DFT results

diamond (C), Pt_C center, overall spin moment 0 μB when the defect charge is 0, 1 μB when it is -1, metastable arrangement when it is -1; HISS (remark: the spin is unsure; such values missed their lab check); PL band width W(0 K) for electron capture by the 0 state: 0.18 eV; PL band width W(0 K) for hole capture by the -1 state: 0.20 eV
zinc-blende Si₀.₅Ge₀.₅, V_Si-Hᵢ, ordered compound, not a random alloy, M_tot(q = 0) = 1 μB, M_tot(q = -1) = 2 μB; DD-r2SCAN (remark: the spin is unsure; from an extrapolated curve; such barriers missed their lab check, and real ones can be far lower); classical barrier to electron trapping by the defect in charge state 0, from configuration-coordinate curves: 0.86 eV